Crystal & Space group & Functional & Remark & Mean distance from the Au site to its 5 nearest neighbours [Å] \\
\hline
monoclinic AuCrTe$_2$ & Cm & DFT-r2SCAN & not the ground state & 2.812 \\